Relaxed structures from a DFT study of B on Ga's site at the As core of the Lomer edge dislocation in GaAs (F-43m)

They can include metastable forms and reference structures, such as a clean host or a free molecule. Learned potentials proposed many of the starting structures, and made any amorphous part.

The defect in the dipole's cell (As280BGa279, charge -1, net moment 1 μB), relaxed in r2SCAN:
560
Lattice="19.9079 -20.1493 -2.0116 19.9108 20.1493 1.9971 0 0 16.0337" pbc="T T T"
Ga 19.978 -17.986 -0.012
As 22.071 -16.552 -0.007
As 18.146 -16.448 0.008
Ga 24.439 -12.278 -0.008
Ga 16.545 -12.153 -0.009
Ga 20.453 -12.236 -0.004
Ga 12.634 -11.991 -0.009
As 26.515 -10.879 -0.009
As 18.53 -10.757 -0.007
As 22.463 -10.801 -0.007
As 10.619 -10.683 -0.006
As 14.639 -10.685 -0.006
Ga 8.63 -6.678 -0.003
Ga 12.594 -6.678 -0.005
Ga 16.493 -6.568 -0.006
Ga 20.363 -6.478 -0.008
Ga 24.374 -6.467 -0.009
Ga 28.46 -6.382 -0.011
Ga 32.553 -6.367 -0.012
As 10.612 -5.364 -0.004
As 6.725 -5.226 -0.003
As 14.5 -5.226 -0.005
As 18.349 -5.039 -0.007
As 22.31 -5.029 -0.008
As 26.346 -4.977 -0.01
As 34.676 -4.979 -0.013
As 30.49 -4.859 -0.011
Ga 9.399 -1.24 -0.004
Ga 11.832 -1.24 -0.004
B 32.581 -0.911 -0.012
Ga 5.561 -0.821 -0.001
Ga 15.672 -0.821 -0.006
Ga 1.554 -0.726 0
Ga 19.683 -0.742 -0.007
Ga 23.712 -0.702 -0.009
Ga 27.792 -0.614 -0.011
Ga 37.295 -0.589 -0.014
As 32.701 -1.951 1.776
Ga 34.773 -3.443 1.921
Ga 36.046 2.253 1.912
Ga 28.821 2.634 1.946
As 30.604 4.178 1.949
As 19.549 -19.396 1.987
Ga 18.322 -15.068 2.012
Ga 22.269 -15.134 1.999
As 24.356 -13.73 1.997
As 20.352 -13.65 2.007
As 16.475 -13.528 1.996
Ga 18.527 -9.365 1.998
Ga 22.457 -9.361 1.998
Ga 26.5 -9.391 1.996
Ga 30.522 -9.395 1.994
Ga 10.615 -9.34 1.998
Ga 14.624 -9.34 1.998
As 8.607 -8.022 2
As 12.621 -8.021 1.999
As 16.574 -7.937 1.999
As 20.466 -7.901 1.997
As 24.463 -7.925 1.996
As 28.505 -7.876 1.996
Ga 10.611 -4.031 2.001
Ga 6.84 -3.865 2.002
Ga 14.383 -3.866 2
Ga 18.154 -3.626 1.997
Ga 22.12 -3.598 1.996
Ga 26.208 -3.52 1.994
Ga 30.501 -3.353 1.989
As 8.787 -2.513 2
As 12.436 -2.515 2.001
As 5.116 -2.215 2.002
As 16.105 -2.214 1.998
As 20.04 -2.148 1.997
As 24.045 -2.121 1.996
As 36.97 -2.082 1.957
As 28.194 -2.029 1.987
Ga 8.191 1.912 2.002
Ga 13.05 1.913 1.999
Ga 4.072 2.105 2.004
Ga 17.179 2.101 1.997
Ga 21.194 2.148 1.996
Ga 25.138 2.203 1.993
Ga 32.333 2.534 1.952
As 10.622 3.112 2.001
As 6.256 3.474 2.002
As 14.993 3.47 1.999
As 19.098 3.587 1.997
As 23.074 3.636 1.996
As 26.801 3.909 1.987
As 34.306 3.895 1.988
Ga 8.605 7.724 2.001
Ga 12.635 7.725 2
Ga 16.709 7.872 1.998
Ga 20.701 7.904 1.996
Ga 24.601 8.001 1.994
Ga 28.523 8.147 1.988
As 10.618 9.249 2.001
As 14.63 9.273 1.999
As 18.686 9.344 1.998
As 22.614 9.394 1.995
As 26.515 9.455 1.993
Ga 24.642 13.582 1.995
Ga 16.757 13.69 1.999
Ga 20.765 13.681 1.997
As 18.815 15.13 1.997
As 22.784 15.11 1.996
Ga 33.217 -0.615 3.883
As 35.432 0.855 3.932
Ga 30.559 5.509 3.95
Ga 19.944 -18.003 3.996
As 22.042 -16.562 3.999
As 18.069 -16.51 3.996
Ga 24.436 -12.279 4.002
Ga 20.449 -12.238 4.009
Ga 16.541 -12.15 3.998
Ga 12.628 -11.997 3.997
As 26.513 -10.88 4.001
As 18.528 -10.758 4.002
As 22.459 -10.803 4.004
As 10.616 -10.685 4.001
As 14.632 -10.688 4.001
Ga 8.63 -6.681 4.006
Ga 12.593 -6.68 4.004
Ga 16.492 -6.569 4.004
Ga 20.362 -6.478 4.001
Ga 24.376 -6.465 4
Ga 28.464 -6.378 4
Ga 32.571 -6.359 3.992
As 10.611 -5.365 4.005
As 6.725 -5.228 4.006
As 14.498 -5.228 4.004
As 18.349 -5.04 4.002
As 22.311 -5.029 4.001
As 26.35 -4.975 3.998
As 30.507 -4.857 3.993
As 34.658 -4.916 3.953
Ga 9.395 -1.239 4.004
Ga 11.83 -1.238 4.005
Ga 5.549 -0.822 4.006
Ga 15.674 -0.821 4.002
Ga 1.531 -0.736 4.002
Ga 19.688 -0.742 4.001
Ga 23.725 -0.699 3.998
Ga 37.297 -0.686 3.977
Ga 27.817 -0.629 3.994
As 7.749 0.53 4.005
As 13.479 0.531 4.003
As 3.677 0.698 4.005
As 17.551 0.696 4.001
As 21.582 0.745 4.001
As 25.62 0.814 3.999
As 29.279 1.336 3.989
As 31.762 1.333 4.015
Ga 10.621 4.639 4.006
Ga 6.41 4.916 4.008
Ga 14.832 4.915 4.003
Ga 18.885 5.012 4.001
Ga 22.853 5.053 3.999
Ga 26.692 5.286 3.987
Ga 34.372 5.283 3.977
As 8.588 6.22 4.006
As 12.654 6.22 4.005
As 16.795 6.417 4.003
As 20.815 6.479 4.001
As 24.677 6.62 3.995
As 28.55 6.792 3.978
As 32.539 6.819 3.989
Ga 14.636 10.767 4.002
Ga 18.681 10.792 4.003
Ga 22.61 10.789 3.999
Ga 26.519 10.804 3.996
As 16.67 12.231 4.003
As 24.568 12.209 3.998
As 12.623 12.282 4.004
As 20.669 12.253 4
Ga 22.972 16.526 4.001
Ga 18.982 16.578 3.993
As 21.086 18.007 3.995
As 32.826 -2.01 5.948
As 19.548 -19.401 6.005
Ga 18.288 -15.104 6.005
Ga 22.256 -15.14 6.004
As 20.327 -13.672 6.004
As 24.346 -13.735 6.003
As 16.476 -13.522 6.007
Ga 18.524 -9.365 6.006
Ga 22.459 -9.357 6.004
Ga 26.502 -9.389 6.005
Ga 30.527 -9.39 6.001
Ga 10.613 -9.345 6.008
Ga 14.62 -9.344 6.007
As 8.606 -8.025 6.01
As 12.619 -8.024 6.008
As 16.57 -7.939 6.007
As 20.465 -7.902 6.005
As 24.466 -7.923 6.004
As 28.509 -7.872 6.004
Ga 10.612 -4.032 6.008
Ga 6.841 -3.865 6.009
Ga 14.383 -3.865 6.008
Ga 18.157 -3.626 6.005
Ga 22.128 -3.596 6.004
Ga 26.222 -3.519 6.001
Ga 34.819 -3.506 5.988
Ga 30.533 -3.361 5.991
As 8.788 -2.514 6.008
As 12.437 -2.514 6.009
As 5.118 -2.215 6.01
As 16.107 -2.214 6.006
As 20.045 -2.148 6.005
As 24.055 -2.118 6.003
As 36.983 -2.105 5.99
As 28.223 -2.026 6.001
Ga 8.18 1.911 6.01
Ga 13.048 1.913 6.007
Ga 4.051 2.1 6.011
Ga 17.177 2.101 6.005
Ga 21.19 2.147 6.005
Ga 25.128 2.201 6.003
Ga 35.914 2.19 5.973
Ga 28.794 2.67 5.995
Ga 32.264 2.676 6.009
As 10.617 3.111 6.009
As 6.241 3.471 6.01
As 14.991 3.471 6.008
As 19.095 3.587 6.006
As 23.067 3.637 6.005
As 26.772 3.925 6.001
As 34.284 3.929 5.997
As 30.527 4.268 5.996
Ga 8.604 7.724 6.011
Ga 12.635 7.727 6.009
Ga 16.708 7.873 6.007
Ga 20.701 7.904 6.005
Ga 24.601 7.999 5.999
Ga 28.527 8.138 5.984
As 10.618 9.25 6.01
As 14.63 9.275 6.008
As 18.686 9.345 6.007
As 22.614 9.393 6.002
As 26.519 9.449 5.995
Ga 24.643 13.578 6.005
Ga 16.736 13.723 5.987
Ga 20.762 13.683 6.002
As 18.813 15.139 5.997
As 22.785 15.108 6.004
Ga 19.943 -18.003 8.014
As 22.042 -16.563 8.009
As 18.069 -16.511 8.013
Ga 24.435 -12.28 8.005
Ga 16.54 -12.15 8.015
Ga 20.449 -12.239 8
Ga 12.627 -11.997 8.018
As 26.513 -10.881 8.005
As 18.528 -10.758 8.01
As 22.459 -10.804 8.003
As 10.616 -10.685 8.016
As 14.632 -10.688 8.013
Ga 8.631 -6.681 8.014
Ga 12.594 -6.68 8.011
Ga 16.493 -6.568 8.01
Ga 20.365 -6.477 8.008
Ga 24.38 -6.464 8.007
Ga 28.472 -6.37 8.006
Ga 32.581 -6.366 8.005
As 10.612 -5.365 8.012
As 6.726 -5.228 8.013
As 14.499 -5.227 8.011
As 18.35 -5.039 8.009
As 22.315 -5.028 8.008
As 26.356 -4.971 8.007
As 34.686 -4.956 8.004
As 30.528 -4.843 8.006
Ga 9.395 -1.239 8.012
Ga 11.83 -1.238 8.013
Ga 5.547 -0.822 8.015
Ga 15.675 -0.821 8.01
Ga 1.532 -0.74 8.016
Ga 19.689 -0.742 8.009
Ga 23.727 -0.7 8.008
Ga 37.312 -0.696 8.003
Ga 27.821 -0.627 8.007
Ga 33.232 -0.628 8.005
As 7.747 0.529 8.014
As 13.479 0.531 8.011
As 3.674 0.697 8.016
As 17.551 0.696 8.009
As 21.583 0.745 8.009
As 25.621 0.814 8.008
As 35.423 0.823 8.003
As 29.281 1.339 8.006
As 31.766 1.333 8.005
Ga 10.618 4.638 8.013
Ga 6.404 4.913 8.015
Ga 14.83 4.915 8.012
Ga 18.882 5.013 8.01
Ga 22.848 5.054 8.01
Ga 26.681 5.296 8.007
Ga 34.376 5.295 8.005
Ga 30.528 5.565 8.006
As 8.584 6.218 8.014
As 12.653 6.22 8.013
As 16.793 6.419 8.012
As 20.81 6.482 8.011
As 24.667 6.626 8.008
As 28.519 6.826 8.006
As 32.537 6.827 8.005
Ga 14.64 10.772 8.01
Ga 18.676 10.803 8.005
Ga 22.61 10.789 8.007
Ga 26.526 10.791 8.007
As 24.574 12.201 8.007
As 12.63 12.289 8.009
As 16.666 12.251 7.999
As 20.669 12.256 8.007
Ga 22.976 16.524 8.008
Ga 19.001 16.566 8.006
As 21.09 18.005 8.006
As 19.55 -19.396 10.023
Ga 18.322 -15.069 9.998
Ga 22.269 -15.135 10.009
As 20.351 -13.65 10.002
As 24.356 -13.731 10.009
As 16.475 -13.529 10.017
Ga 18.527 -9.365 10.014
Ga 22.457 -9.361 10.008
Ga 26.502 -9.39 10.007
Ga 30.527 -9.391 10.01
Ga 10.615 -9.34 10.019
Ga 14.624 -9.34 10.016
As 8.606 -8.023 10.018
As 12.622 -8.021 10.016
As 16.574 -7.937 10.014
As 20.467 -7.901 10.012
As 24.465 -7.925 10.009
As 28.509 -7.872 10.007
Ga 10.613 -4.032 10.016
Ga 6.841 -3.865 10.017
Ga 14.383 -3.865 10.016
Ga 18.157 -3.626 10.013
Ga 22.128 -3.596 10.013
Ga 26.222 -3.519 10.012
Ga 34.82 -3.507 10.021
Ga 30.533 -3.361 10.021
As 8.788 -2.514 10.016
As 12.437 -2.514 10.017
As 5.118 -2.215 10.02
As 16.107 -2.214 10.014
As 20.045 -2.149 10.014
As 24.056 -2.118 10.013
As 36.983 -2.105 10.015
As 28.223 -2.026 10.012
Ga 8.18 1.911 10.019
Ga 13.048 1.913 10.015
Ga 4.051 2.1 10.021
Ga 17.178 2.101 10.014
Ga 21.19 2.147 10.013
Ga 25.128 2.201 10.014
Ga 35.914 2.19 10.032
Ga 28.794 2.671 10.017
Ga 32.263 2.675 10
As 10.617 3.11 10.017
As 6.241 3.47 10.018
As 14.991 3.47 10.015
As 19.095 3.587 10.014
As 23.067 3.637 10.013
As 26.772 3.925 10.013
As 34.284 3.928 10.012
As 30.527 4.268 10.015
Ga 8.605 7.726 10.017
Ga 12.636 7.729 10.016
Ga 16.709 7.877 10.015
Ga 20.696 7.911 10.014
Ga 24.599 8 10.016
Ga 28.526 8.138 10.029
As 10.62 9.253 10.017
As 14.631 9.279 10.016
As 18.68 9.357 10.015
As 22.612 9.396 10.014
As 26.518 9.449 10.02
Ga 24.645 13.578 10.01
Ga 16.755 13.699 10.015
Ga 20.767 13.681 10.013
As 18.819 15.134 10.014
As 22.788 15.108 10.012
As 32.826 -2.011 10.061
Ga 19.978 -17.987 12.022
As 22.071 -16.553 12.015
As 18.146 -16.449 12.002
Ga 24.439 -12.278 12.013
Ga 16.545 -12.153 12.022
Ga 20.453 -12.236 12.013
Ga 12.634 -11.991 12.024
As 26.515 -10.879 12.012
As 18.53 -10.758 12.018
As 22.463 -10.802 12.013
As 10.619 -10.683 12.023
As 14.639 -10.685 12.019
Ga 8.63 -6.679 12.022
Ga 12.595 -6.678 12.02
Ga 16.494 -6.568 12.019
Ga 20.364 -6.478 12.016
Ga 24.375 -6.467 12.014
Ga 28.463 -6.378 12.012
Ga 32.57 -6.359 12.018
As 10.612 -5.364 12.021
As 6.724 -5.227 12.022
As 14.5 -5.227 12.02
As 18.35 -5.04 12.018
As 22.312 -5.029 12.016
As 26.349 -4.976 12.015
As 30.507 -4.858 12.019
Ga 9.396 -1.239 12.02
Ga 11.83 -1.238 12.021
Ga 5.549 -0.822 12.024
Ga 15.675 -0.821 12.018
Ga 1.532 -0.737 12.029
Ga 19.688 -0.742 12.018
Ga 23.725 -0.7 12.018
Ga 37.298 -0.686 12.029
Ga 27.817 -0.63 12.019
As 7.749 0.53 12.023
As 13.479 0.53 12.019
As 3.677 0.698 12.027
As 17.551 0.696 12.018
As 21.582 0.745 12.017
As 25.62 0.814 12.018
As 29.278 1.336 12.023
As 31.762 1.332 11.994
Ga 10.621 4.639 12.02
Ga 6.411 4.916 12.021
Ga 14.832 4.915 12.019
Ga 18.884 5.013 12.018
Ga 22.852 5.054 12.018
Ga 26.692 5.287 12.027
Ga 34.372 5.283 12.032
As 8.588 6.22 12.02
As 12.655 6.221 12.02
As 16.795 6.419 12.018
As 20.813 6.482 12.016
As 24.676 6.62 12.02
As 28.55 6.792 12.035
As 32.538 6.819 12.021
Ga 14.64 10.772 12.022
Ga 18.675 10.803 12.025
Ga 22.608 10.792 12.018
Ga 26.518 10.805 12.018
As 24.567 12.21 12.017
As 12.63 12.288 12.024
As 16.665 12.251 12.032
As 20.667 12.258 12.02
Ga 22.976 16.524 12.017
Ga 19.001 16.566 12.022
As 21.091 18.005 12.02
As 34.658 -4.917 12.056
Ga 33.219 -0.614 12.126
As 35.433 0.854 12.073
Ga 30.559 5.509 12.062
As 19.588 -19.382 14.022
Ga 18.33 -15.063 14.022
Ga 22.275 -15.131 14.021
As 24.361 -13.728 14.02
As 20.358 -13.646 14.021
As 16.474 -13.532 14.023
Ga 18.528 -9.365 14.022
Ga 22.457 -9.361 14.02
Ga 26.501 -9.392 14.018
Ga 30.523 -9.395 14.017
Ga 10.616 -9.338 14.025
Ga 14.625 -9.34 14.023
As 8.607 -8.021 14.026
As 12.623 -8.02 14.024
As 16.575 -7.937 14.023
As 20.467 -7.901 14.021
As 24.464 -7.926 14.019
As 28.505 -7.876 14.017
Ga 10.611 -4.031 14.025
Ga 6.84 -3.864 14.026
Ga 14.383 -3.865 14.024
Ga 18.154 -3.626 14.022
Ga 22.121 -3.598 14.02
Ga 26.208 -3.521 14.019
Ga 30.502 -3.353 14.022
As 8.787 -2.513 14.025
As 12.437 -2.515 14.025
As 5.116 -2.214 14.029
As 16.105 -2.214 14.023
As 20.04 -2.149 14.022
As 24.045 -2.121 14.021
As 36.969 -2.082 14.048
As 28.194 -2.029 14.026
Ga 8.191 1.912 14.026
Ga 13.05 1.913 14.023
Ga 4.072 2.105 14.028
Ga 17.18 2.101 14.021
Ga 21.194 2.148 14.021
Ga 25.137 2.203 14.024
As 10.623 3.112 14.024
As 6.256 3.474 14.026
As 14.993 3.471 14.023
As 19.098 3.587 14.022
As 23.074 3.637 14.021
As 26.8 3.909 14.027
As 34.306 3.894 14.021
Ga 8.606 7.725 14.024
Ga 12.636 7.726 14.024
Ga 16.709 7.873 14.023
Ga 20.701 7.904 14.021
Ga 24.6 8.001 14.021
Ga 28.523 8.147 14.025
As 10.619 9.25 14.024
As 14.63 9.275 14.024
As 18.686 9.345 14.022
As 22.613 9.394 14.021
As 26.515 9.455 14.022
Ga 24.641 13.582 14.02
Ga 16.736 13.723 14.044
Ga 20.761 13.684 14.026
As 18.813 15.139 14.031
As 22.783 15.111 14.023
Ga 34.772 -3.443 14.088
Ga 36.047 2.253 14.093
Ga 32.332 2.533 14.057
Ga 28.82 2.634 14.065
As 30.605 4.177 14.063
As 32.701 -1.949 14.233
As 7.758 0.532 16.031
As 13.478 0.531 16.028
As 3.697 0.703 16.033
As 17.548 0.696 16.026
As 21.576 0.745 16.025
As 25.602 0.807 16.025
As 35.45 0.926 16.019
As 31.941 1.021 16.021
As 29.342 1.258 16.023
Ga 10.623 4.639 16.029
Ga 6.414 4.917 16.031
Ga 14.833 4.914 16.028
Ga 18.885 5.011 16.026
Ga 22.854 5.053 16.025
Ga 26.689 5.288 16.024
Ga 34.371 5.273 16.021
Ga 30.552 5.537 16.023
As 8.59 6.221 16.03
As 12.655 6.22 16.029
As 16.796 6.417 16.027
As 20.815 6.479 16.026
As 24.675 6.622 16.024
As 28.54 6.804 16.023
As 32.545 6.823 16.021
Ga 14.636 10.767 16.03
Ga 18.682 10.792 16.026
Ga 22.61 10.79 16.025
Ga 26.519 10.805 16.024
As 16.671 12.231 16.028
As 24.568 12.21 16.024
As 12.623 12.282 16.029
As 20.668 12.253 16.027
Ga 22.971 16.527 16.026
Ga 18.982 16.578 16.036
As 21.085 18.008 16.032
